DFT results

A substitutional silicon impurity at the hafnium site paired with the copper interstitial in monoclinic HfO2 in P2_1/c, monoclinic (charge +2, C1 symmetry, local vibrational mode: the only one, mainly a stretch of O-Si) was studied in r2SCAN (remark: may lie within the host's longitudinal optical band), where its mode kinetic energy fraction on O at 1.66 Å from the defect's Si equals 0.62, its kinetic energy distribution (KED) fraction for the Si atom in the defect equals 0.28 and its mode kinetic energy fraction on O at 1.75 Å from the defect's Si equals 0.02.
An In atom (with a share of the trapped electrons; neighbours O at 2.13, 2.16 and 2.22 Å; nearest metal In at 3.09 Å; 1.66 Å from the defect) at an O vacancy (charge 0; the missing O was bonded to 2 In and 2 Zn; nearest metals In at 1.7 Å, In at 2.0 Å, Zn at 2.1 Å, Zn at 2.5 Å and In at 3.6 Å) in amorphous In-Zn oxide (In:Zn = 1:1) was studied in LAK ΔSCF on r²SCAN geometries (remark: not checked against measurements; a learned potential made the glass), where its E_B(In 3d) − ⟨E_B(In 3d, defect-free film)⟩ equals -0.27 eV.
A Ga atom (bonded to 4 O; 3.46 Å from the defect) at interstitial H (charge -1; as H on metal; nearest metals Zn at 1.6 Å, Zn at 1.7 Å, Ga at 2.7 Å, Zn at 3.0 Å and Ga at 3.5 Å) in amorphous Ga-Zn-O with Ga:Zn = 1:2 was studied in r2SCAN (remark: such values missed their lab check; a learned potential made the glass; usually not the lowest form at this charge; includes a lasting rearrangement of the glass; the sign means little, as η is near 1), where its quadrupole interaction constant C_Q of the ⁷¹Ga nucleus equals -16.4 MHz and its quadrupole asymmetry parameter η equals 0.90.
Within LDA, wurtzite ZnO doped with Y (12.5% of cation sites), charge-compensated by cation vacancies (6.25% of cation sites) (zero stress, one Zn39Y6O48 special quasirandom structure (SQS), single-domain) (remark: not checked against measurements) is found to have an elastic stiffness constant C11 of 168 GPa, an elastic stiffness constant C12 of 105 GPa, an elastic stiffness constant C13 of 93 GPa, an elastic stiffness constant C33 of 193 GPa and an elastic stiffness constant C44 of 32 GPa.
Within harmonic transition-state theory on RPBE//rev-vdW-DF2, the reaction Cu(hfac)(cod)* → Cu(cyclo[CCH2CH2CHCHCH2CH2CH])(hfac)* + H* on Al-terminated θ-CuAl2(001) precovered with 13.7 H per nm² (1.83 nm² cell, cod: 1,5-cyclooctadiene, hfac: hexafluoroacetylacetonate) (remark: the surface itself rearranges; the layer rearranges into a higher form than its reference, and a lower one may exist; an adsorbed state may be short-lived; it may split as it lands; the barrier may be too high, as the path starts above the reactants' lowest state; may include a further rebuilding of the surface; a lower path, on which other bonds change too, may exist; may be too fast, as any rise to the separated fragments isn't counted) is found to have a base-10 logarithm of the forward reaction rate constant in s⁻¹ at 200 °C of -19.4, a base-10 logarithm of the forward reaction rate constant in s⁻¹ at 300 °C of -13.9 and a base-10 logarithm of the forward reaction rate constant in s⁻¹ at 400 °C of -9.9.
Within harmonic transition-state theory on rev-vdW-DF2, the reaction MoCp2Cl* → MoCp2* + Cl* on Mo(110) (remark: this method missed its lab check on barriers; an adsorbate's ring lies on the surface, and has nearly left its metal) is found to have a base-10 logarithm of the forward reaction rate constant in s⁻¹ at 200 °C of 11.3, a base-10 logarithm of the forward reaction rate constant in s⁻¹ at 300 °C of 11.6, a base-10 logarithm of the forward reaction rate constant in s⁻¹ at 400 °C of 11.7 and a common logarithm of the rate constant of the back reaction in s⁻¹ per site, at 300 °C and unit coverages of 9.2.
Within r²SCAN on r²SCAN+rVV10 geometries, a Cl atom (in Cl3Hf; bonded to Hf; one of 3 alike) of the adsorbed product of the step C-H* + HfCl4 → C-HfCl3* + HCl on diamond(111), with one H on each top C atom (coverage 1.14 per nm²) (remark: the product may have lower forms) is found to have a Cl Bader charge (ground state) of -0.59 e, a Q_Bader of Cl (final state, incl. core-hole charge) of 0.09 e and a number of electrons gained by the adsorbate on core-hole formation from Bader analysis, which overestimates the charge transfer of 0.24.
Within r²SCAN with semicore states, an O atom (bonded to 3 In and 1 Zn at 1.98 to 2.30 Å) (the higher in coupling of 2 such) in amorphous In-Zn-O with In:Zn = 2:1 (quenched structure 6, no defects) (remark: such values missed their lab check; a learned potential made the glass) is found to have a ¹⁷O NMR quadrupolar coupling parameter C_Q of 2.04 MHz.